Computed values

[r2SCAN with semicore states] amorphous multicomponent oxide with In, Ga and Zn cations in a mole ratio of 1:3:2, O atom (bonded to 1 In and 2 Ga at 1.84 to 2.15 Å), defect-free quenched configuration #6 (remark: such values missed their lab check; a learned potential made the glass): oxygen-17 quadrupolar coupling C_Q = 5.45 MHz
[r2SCAN+rVV10] H-covered Ge(110), reaction GeCl4(g) + H* → GeCl3* + HCl(g) (exchange with a surface group; the two bonds swap partners) at a surface Ge atom, 1.36 nm² cell (remark: not checked against measurements): activation energy with respect to the adsorbed reactant = 2.14 eV, apparent barrier referenced to separated reactants = 1.84 eV, Ea,rev (from adsorbed products) = 2.26 eV, Ea,overall incl. desorption (largest energy increase from any state to a later one) = 2.14 eV
[PBEsol ΔSCF on r2SCAN+rVV10 geometries] bare (111)-oriented platinum surface, N atom (in H3N2; bonded to H and N, and to 2 Pt of the surface) of the adsorbed product of the step N2H4 → NHNH2* + H* (N2H4 dissociates at a bond to H), adsorption density 0.94 nm⁻² (remark: the program warned about the relaxation's electronic state; the product may have lower forms): N 1s core-level binding energy (CLBE, Fermi-level reference, aligned to one measured peak) = 399.68 eV
[optB88-vdW//rev-vdW-DF2] dissociation of adsorbed CH3CH(CH3)OH into adsorbed CH3CH(CH2)OH and H on Cl-precovered Ir(111) (7.8 Cl atoms per nm²), A = 1.03 nm² (remark: the same calculation in rev-vdW-DF2 missed its lab check on clean surfaces' barriers; the layer rearranges into a higher form than its reference, and a lower one may exist; the search may have missed a lower arrangement of the layer): activation barrier relative to the adsorbed reactant = 1.14 eV, apparent activation energy relative to the gas-phase reactant = 0.48 eV, ΔEa,app (covered − clean), with gas-phase reference states = 0.62 eV
[RPBE//rev-vdW-DF2] *SiH2I2 → *SiH2I + *I on Mo5Si3(110) (Si-terminated) (remark: the barrier may be too low, as DFT didn't follow the whole path; it probably has a faster way to split): activation barrier relative to the adsorbed reactant = 0.43 eV, apparent activation energy relative to the gas-phase reactant = -0.10 eV
[r²SCAN] amorphous multicomponent oxide with In, Ga and Zn cations in a mole ratio of 1:4:1, O atom (bonded to 3 Ga; 2.84 Å from the defect) at an O vacancy (charge 0; the missing O was bonded to 1 In, 2 Ga and 1 Zn; nearest metals Ga at 1.5 Å, Zn at 1.7 Å, Ga at 2.3 Å, In at 2.3 Å and Ga at 3.5 Å) (remark: not checked against measurements; a learned potential made the glass; with the core hole its sign may differ): ΔEB(O 1s, initial state) with respect to the pristine-film O average = 0.38 eV, defect-induced initial-state shift in the O 1s binding energy of the same atom = 0.30 eV
[r2SCAN with a full core hole] amorphous In-Zn oxide (In:Zn = 1:5), O atom (neighbours Zn at 1.96 Å (which has 4 O), Zn at 1.97 Å (4 O), Zn at 2.02 Å (5 O), In at 2.14 Å (6 O)), defect-free, quenched sample 5, 1 eV broadening, energy scale calibrated to ZnO's measured peak (remark: not checked against measurements; a learned potential made the glass): O K-edge σ_abs at peak 1 of 3 = 0.96 Mb, maximum cross-section σ_max of O K-edge absorption peak 2 of 3 = 1.03 Mb, σ_abs at the 3rd of 3 O K-edge peaks = 0.43 Mb
[HSE06 on r2SCAN geometries] amorphous multicomponent oxide with In, Ga and Zn cations in a mole ratio of 10:1:1, Zn atom (bonded to 4 O; 3.69 Å from the defect) at interstitial H (charge -1; as H on metal; nearest metals In at 1.9 Å, In at 2.2 Å, Ga at 2.9 Å, Zn at 2.9 Å and In at 3.1 Å) (remark: such values missed their lab check; a learned potential made the glass; usually not the lowest form at this charge): ⁶⁷Zn quadrupolar coupling constant C_Q = 18.0 MHz
[r2SCAN+rVV10 on rev-vdW-DF2 geometries] clean hexagonal La2O3(0001) slab, ordered monolayer of the sulfonic acid C6H6O3S (R-SO3H → RSO3* + H*, R = phenyl, H* on a surface anion), 4.99 molecules/nm², 2 per cell (remark: this kind of calculation missed its lab check; such changes were mostly too negative; includes a rearrangement of the surface): ΔWF upon coating (vacuum-level offset, band bending not included) = -1.28 eV
[r²SCAN] amorphous Ga-Zn-O with Ga:Zn = 1:1, Ga atom (bonded to 4 O; 3.21 Å from the defect) at interstitial H (charge -1; as H on metal; nearest metals Zn at 1.6 Å, Zn at 1.7 Å, Ga at 3.2 Å, Ga at 3.2 Å and Ga at 3.5 Å) (remark: such values missed their lab check; a learned potential made the glass; usually not the lowest form at this charge; includes a lasting rearrangement of the glass): ⁷¹Ga C_Q = 13.9 MHz, asymmetry parameter of the nuclear quadrupole interaction = 0.54
[harmonic transition-state theory on RPBE//rev-vdW-DF2] reaction SiH3N(CH3)2* → SiH2N(CH3)2* + H* on Si-terminated tetragonal MoSi2(112) precovered with 2.4 (CH3)3CN per nm², A = 1.65 nm² (remark: may be too fast, as any rise to the separated fragments isn't counted): log10 of the reactive uptake coefficient at 300 °C, excluding site blocking by the layer = -24.0
[ωB97M-V/SMD//B3LYP-D4] the aqueous cleavage of the Si-O bond of SiF3-OSi(OH)3 (a cluster model of SiO2) by water (helped by HF), 3 further explicit waters, etchant at 1 mol/L, associative path (remark: this method missed its lab check; another of the molecules may react from a side branch more easily): gas-phase electronic contribution to the activation free energy at 25 °C = 58.4 kJ mol⁻¹, continuum solvation contribution to ΔG‡ at 25 °C = -98.7 kJ mol⁻¹, zero-point correction to the Gibbs free energy barrier at 25 °C = 13.4 kJ mol⁻¹, thermal enthalpy contribution to the Gibbs free energy of activation at 25 °C = -5.5 kJ mol⁻¹, entropic contribution (−TΔS‡) to the Gibbs free energy of activation at 25 °C = 68.9 kJ mol⁻¹
[HSE06] 3C-SiC (F-43m), Al on Si's site next to C on Si's site, in its lowest form at each charge (remark: not checked against measurements): (0/-1) charge transition level above the VBM at -1.5% hydrostatic volume change = 0.472 eV, (0/-1) charge transition level above the VBM at +1.5% hydrostatic volume change = 0.473 eV, Ev-referenced 0/-1 charge-state transition energy at -2% biaxial strain in the (001) plane, most favourable orientation = 0.441 eV, Ev-referenced 0/-1 charge-state transition energy at +2% biaxial strain in the (001) plane, most favourable orientation = 0.382 eV, (0/-1) charge transition level above the VBM at -1% strain under uniaxial stress along [110], most favorable defect orientation = 0.431 eV, (0/-1) charge transition level above the VBM at +1% strain under uniaxial stress along [110], most favorable defect orientation = 0.442 eV
[LAK on r2SCAN geometries] amorphous Ga2O3, hydroxyl's O at an O vacancy holding two H (charge +2) (remark: such values missed their lab check; a learned potential made the glass): ¹⁷O NMR quadrupolar coupling magnitude abs(C_Q), averaged over 8 sites = 5.97 MHz, lowest absolute value of C_Q(¹⁷O) across 8 sites = 4.58 MHz, largest absolute ¹⁷O quadrupole coupling constant C_Q among 8 sites = 7.72 MHz, site-to-site variation in the absolute ¹⁷O quadrupole coupling constant C_Q (1σ, 8 sites) = 1.18 MHz
[DD-r2SCAN] α-Al2O3 (R-3c), F on O's site next to interstitial H, net spin 1 μB at charge -1 and 0 μB at charge -2, in a metastable form at charge -1 (remark: one charge is never the lowest (negative U); it has rearranged away from the named sites; such values missed their lab check): vertical excitation energy from the defect level to the CBM, initial charge state -2 = 4.07 eV, vertical photoluminescence energy for hole capture at charge -2 = 6.08 eV
[HSE06-D3(BJ)//r2SCAN+rVV10 with a CCSD(T) cluster correction] SiO2(101) (α-cristobalite, 4.9 single silanols/nm²), reaction O-H* + Si3H8 → O-SiH2(SiH3)* + SiH4 (first ligand exchange), simulation cell of area 1.63 nm² (remark: r2SCAN+rVV10 missed its lab check on barriers): ΔE‡ relative to the adsorbed reactants = 1.94 eV, E(TS) − E(separated reactants) = 1.37 eV, activation barrier for the reverse reaction, starting from the adsorbed products = 2.81 eV, overall ΔE‡ including the desorption step (greatest rise from any state to any that follows it) = 1.94 eV
[PBEsol on r2SCAN geometries] intermetallic NbAl3 (I4/mmm, no. 139), Re dopant on a Nb site (Re_Nb) (remark: not checked against measurements): dissolution energy of Re with elemental bulk Re and Nb as reference states = 1.26 eV
[HSE06 on r2SCAN+rVV10 geometries] zinc blende ZnO doped with Y on 12.5% of cation sites, charge-compensated by cation vacancies on 6.25% of cation sites, cell and ions relaxed to zero stress, single Zn39Y6O48 SQS cell (remark: this method missed its lab check): calculated energy band gap (counting any defect levels) = 2.69 eV
[r²SCAN] amorphous multicomponent oxide with In, Ga and Zn cations in a mole ratio of 4:1:1, O atom (bonded to 3 In and 1 Ga; 3.10 Å from the defect) at an O vacancy holding two H (charge +2; as one H on metal and a hydroxyl; the missing O was bonded to 3 In and 1 Zn; nearest metals In at 2.1 Å, In at 2.3 Å, Zn at 2.3 Å, In at 2.6 Å and Ga at 3.3 Å) (remark: not checked against measurements; a learned potential made the glass; without the cell's charged background, about 0.2 eV higher per unit of positive charge; with the core hole its sign may differ): ΔEB(O 1s, initial state) with respect to the pristine-film O average = 0.51 eV, defect-induced initial-state shift in the O 1s binding energy of the same atom = 0.09 eV
[r2SCAN ΔSCF] amorphous multicomponent oxide with In, Ga and Zn cations in a mole ratio of 2:1:3, O atom (neighbours Zn at 2.00 Å (which has 4 O), In at 2.07 Å (4 O), Zn at 2.13 Å (4 O), In at 2.20 Å (4 O); 3.01 Å from the defect) at an O vacancy holding two H (charge 0; as two H on metals; the missing O was bonded to 4 In; nearest metals In at 2.2 Å, In at 2.3 Å, In at 2.4 Å, In at 2.8 Å and Zn at 3.0 Å) (remark: not checked against measurements; a learned potential made the glass): ΔBE(O 1s) relative to the O mean in the defect-free film = 0.05 eV
[r2SCAN+rVV10 with PBEsol's Born charges and ε∞] Bi/Ta co-substituted anatase TiO2 with 1 Bi and 1 Ta on the Ti sublattice per 16 f.u., minimum-energy configuration among those examined, no residual stress, sp. gr. P1, anatase parent-cell axes (a ≤ b), monodomain at constant strain and 0 K (remark: this method missed its lab check; the cell is polar, so this may be a frozen ferroelectric's response): min. principal dielectric constant (static) = 25.3, middle eigenvalue of the static dielectric tensor = 44.7, static dielectric constant εs (largest principal component) = 58.0
[HSE06 on r2SCAN geometries] a-In2O3, In atom (bonded to 5 O; 3.65 Å from the defect) at an O vacancy with one H 2.1 Å away (charge -1; as H on metal; the missing O was bonded to 3 In; the metals nearest to the vacant site are In at 1.6 Å, In at 1.8 Å, In at 2.1 Å, In at 3.6 Å and In at 3.8 Å) (remark: such values missed their lab check, which had only other elements; a learned potential made the glass; it may ionize in a larger cell; metals trap two of the electrons, and in HSE06 such forms are almost never as stable as charge +1): ¹¹⁵In quadrupole coupling C_Q (eQV_zz/h) = 238 MHz
[optB88-vdW//rev-vdW-DF2] reaction Cu(dmap)2* → Cu(dmap)* + dmap* on Al/Cu-terminated θ-CuAl2(101), dmap: 1-dimethylamino-2-propoxide (remark: the same calculation in rev-vdW-DF2 missed its lab check; a bond is so stretched that an adsorbate may be little more than its pieces; it probably has a faster way to split): activation barrier relative to the adsorbed reactant = 0.21 eV
[harmonic transition-state theory on optB88-vdW//rev-vdW-DF2] reaction MoH2(EtCp)2* → MoH(EtCp)2* + H* on Mo(110) precovered with 9.1 NH per nm², A = 1.75 nm² (remark: the same calculation in rev-vdW-DF2 missed its lab check on clean surfaces' barriers; the layer has a lower arrangement that the search missed; the barrier may be far too high, as the path may not begin at the reactant's lowest pose; may be too fast, as any rise to the separated fragments isn't counted): log10 of the reactive uptake coefficient at 300 °C, excluding site blocking by the layer = 0.0
[RPBE//r2SCAN+rVV10] otherwise hydrogen-covered, 2×1-reconstructed (001) surface of silicon, reaction GeCl3* + H* → GeCl2* + HCl(g) (elimination from an adsorbed fragment; the group's Cl leaves with the other site's H) at the two atoms of one dimer (Si-GeCl3 and Si-H), simulation cell of area 2.36 nm² (remark: not checked against measurements): reaction energy to the separated products, at the best site found = 1.47 eV
[a collision-limit estimate on r2SCAN-D4//PBE0-D3(BJ)] gas-phase reaction TiCpCl3 → TiCl3 + Cp (remark: not checked against measurements): log10 k∞ (s⁻¹), upper bound, 200 °C = -14.7, log10 k∞ (s⁻¹), upper bound, 300 °C = -8.7, log10 k∞ (s⁻¹), upper bound, 400 °C = -4.6
[PBEsol on r2SCAN geometries] Rh (Fm-3m), Ca migration by the vacancy mechanism, on Rh's site, paired with a vacancy of Rh (remark: not checked against measurements): barrier to long-range 3D migration = 1.99 eV, energy of the highest solute–vacancy exchange transition state above the lowest-energy solute–vacancy pair = 0.31 eV, vacancy–solute binding energy, positive for attraction = 0.53 eV
[r2SCAN on PBEsol geometries] Al (Fm-3m, no. 225), substitutional Os on the Al site at the 1/2⟨110⟩ edge dislocation, slip vector 1/2⟨110⟩ on (111), line sense along ⟨112⟩, one defect per 9.8 Å of dislocation length (remark: this method missed its lab check): dislocation binding energy Eb (Eb > 0 means attraction) = 0.19 eV
[r²SCAN] Ta2Si (tantalum silicide) (I4/mcm, no. 140) (remark: not checked against measurements): area-normalised bulk conductance in the ballistic limit ([010] direction, 300 K) = 0.412 ×10¹⁵ S/m²
[HSE06] a Si vacancy near the interface of Si3N4 on Si(001), 3.8 Å into the Si from interface 1 (remark: one site in one model; the defect moves or rebonds away from this site; includes a wider rearrangement of the stack; its rebonding leaves an atom further out short of a bond; this method missed its lab check): trap energy ET − EV for the -1/-2 transition, referenced to the Si valence band = 0.98 eV
[transition-state theory on RPBE with r2SCAN+rVV10's prefactor] one adsorbed C atom on an Ta(100) substrate (remark: the same calculation in r2SCAN+rVV10 missed its lab check on barriers): k_hop per path along the easiest direction (T = 25 °C) = 3.1e-18 s⁻¹, k_hop per path along the easiest direction (T = 100 °C) = 4.2e-12 s⁻¹, k_hop per path along the easiest direction (T = 250 °C) = 4.2e-05 s⁻¹, k_hop per path along the easiest direction (T = 400 °C) = 0.32 s⁻¹
[optB88-vdW//rev-vdW-DF2] RuCl4 adsorbed on Ru/Si-terminated CsCl-type RuSi(110) precovered with 16.5 Ru per nm², A = 0.97 nm² (remark: the same calculation in rev-vdW-DF2 missed its lab check on clean surfaces; the program warned about an electronic state; an adsorbed state may be short-lived; it may split as it lands): chemisorption or physisorption energy (negative if bound) = -6.98 eV, change in adsorption energy relative to the clean surface (positive = weaker binding) = -2.72 eV